Computed values

| Formula | Space group | System | Functional | Mean initial-state Te 3d5/2 core-level binding energy [eV] | Range of initial-state Te 3d5/2 binding energies across sites [eV] |
|---|---|---|---|---|---|
| Sb7Te13 | P-3m1 | element: Te | r²SCAN, initial state alone | 572.83 | 2.02 |